When Ba$_2$GaAlTe$_5$ (Cmc2$_1$) is calculated with r²SCAN+rVV10, the minimum Ga–Te interatomic distance is 2.59 Å, the minimum Al–Te interatomic distance is 2.61 Å and the minimum Ba–Te interatomic distance is 3.44 Å.

We ran r2SCAN meta-GGA on RbVO$_3$ (rubidium metavanadate) (Pbcm) and found that its minimum V–O interatomic distance is 1.63 Å and its minimum Rb–O interatomic distance is 2.90 Å.